| formula | symmetry | system | theory | remark | result |
|---|---|---|---|---|---|
| Hf2C | Fd-3m | - | r2SCAN meta-GGA | - | a-axis length 9.244 angstrom |
| Zn2NiIr2FeTa2 | P-4m2 | neutral vacancy on the nickel sublattice, 32 atoms per supercell | DFT (PBEsol) | - | average outward displacement of the defect's nearest neighbors -0.009 angstrom; maximum atomic displacement in the host lattice 0.070 angstrom |
| Ti2AgLi3Cs4Te8 | C2 | - | DFT (PBEsol) | - | theoretical density 4.663 g cm⁻³; nearest-neighbor distance averaged over all atoms 2.912 angstrom; a-axis length 13.02 angstrom; cell length b 13.21 angstrom; lattice constant c 8.044 angstrom; β (conventional cell) 113.9 deg |
| L12 AgPt3 (311) | Pm-3m | t_film = 5.9 Å | optB88-vdW | doubtful: it includes the strain energy of another functional's geometry | surface energy per unit area 1.95 J m-2 |